DFT results

Task: estimate the CCSD(T)//ωB97X-D3(BJ) result for the gas-phase dissociative electron attachment e⁻ + SiCl(OEt) → Si(OEt)⁻ + Cl (remark: not checked against measurements).
Answer: thermochemical threshold energy at 0 K 4.18 eV

Q: What does HSE06 on r2SCAN geometries give for an added In atom in a-Ta₂O₅ (in charge state +3, EF = (E_VBM + E_CBM)/2, averaged over the most favourable site per cell) (remark: not checked against measurements; a learned potential made the glass)?
A: The solution energy (against a free In atom) is -4.15 eV.